Calculated properties

- Pt$_3$Ag (R$\bar{3}$m), (11$\bar{2}$0)-oriented surface, 5.5 Å film: HSE06 hybrid DFT computed bandgap 0.00 eV
- Cs$_2$N$_3$Br (P4/mbm), (100)-oriented surface, 12.5 Å film: HSE06 hybrid DFT surface formation energy 0.14 J/m^2
- Zr$_5$Pb$_3$Sb (P6$_3$/mcm), substitutional Mg on the Pb site (MgPb), 1 in 12: r²SCAN+SOC electronic DOS in a window of about ±0.4 eV centered on the Fermi energy 0.564 states/eV per atom
- V$_3$AsN (Cmcm): PET-OMAD-S (machine-learned potential) ΔE$_f$ -0.89 eV/atom
- stibnite (Sb$_2$S$_3$), substitutional Mo on the Sb site (MoSb) (5-fold site), 1 in 16: r²SCAN+rVV10 (remark: doubtful) highest spin magnetic moment among all atomic sites 1.981 μB
- Ca$_2$CuO$_3$ (Immm): r²SCAN+D4 electronic DOS in a window of about ±0.4 eV centered on the Fermi energy 0.126 states/eV per atom
- MgAs$_2$O$_6$ (P$\bar{3}$1m), (11$\bar{2}$0)-oriented surface, 4.8 Å film: DFT-LDA EA 5.83 eV
- CrFe$_2$GaC (P4/mmm), neutral antisite Ga on the Fe sublattice (GaFe), 30-atom cell, from the pure elements: HSE06 hybrid DFT (remark: doubtful: it includes the strain energy of another functional's geometry) formation enthalpy 1.38 eV
- In2AlP2Sb (Cm): r2SCAN meta-GGA (remark: doubtful: a label or description may not fit the structure that was computed) cell parameter a 7.349 Å, cell length c 4.244 Å
- Au4Ga3Sb3 (P3m1), Zn substituting for Au (site 3 of 4), 1 in 12: HSE06 hybrid DFT substitution energy 0.58 eV
- A15 Cr$_3$Si, substitutional Pd on the Cr site (PdCr), 1 in 24: SOGGA electronic DOS in a window of about ±0.4 eV centered on the Fermi energy 0.778 states/eV per atom
- Li2IrCl6 (R-3): DFT-LDA magnetization M 0.00 μB per atom
- In$_2$Al$_3$Sb$_5$ (Imm2): sX-LDA electron effective mass 0.05 m_0
- Ru$_2$O$_5$ (C2/m), (001)-oriented surface, 9.7 Å film: HSE06 hybrid DFT (remark: doubtful: it includes the strain energy of another functional's geometry) surface formation energy 0.44 J/m^2
- CaPb$_3$Mo$_2$O$_{10}$ (Pmm2): r²SCAN+rVV10 (remark: doubtful) electron effective mass 3.38 m_0
- Li$_2$SrCaMg$_2$Si$_2$N$_6$ (C2): PET-MAD-S 1.6 (machine-learned potential) arithmetic mean of the Voigt and Reuss shear moduli 73.92 GPa, modulus of elasticity (Hill average) 180.0 GPa, maximum zone-centre vibrational frequency of the computational cell 918.3 cm⁻¹, ΔE$_{mix}$ vs. C2/m LiCaMgSiN$_3$ and C2/m LiSrMgSiN$_3$ 2.222 meV/atom, Poisson's ratio (Voigt–Reuss–Hill average) 0.217, speed of sound (longitudinal, polycrystalline) 7.910 km s⁻¹